With r2SCAN, we obtain for Al2MgO4 spinel (Fd-3m) (-0.8% strain applied along the [110] axis) a density of 3.599 g/cm³, a mean distance to the nearest neighbour of 1.915 Å, a shortest distance from Al to its first shell of neighbours of 1.910 Å, a longest distance from Al to its first shell of neighbours of 1.920 Å and a mean transverse strain of 0.209 %. When unstrained Al2MgO4 (spinel, Fd-3m) is measured, the density is 3.583 g/cm³ (at STP).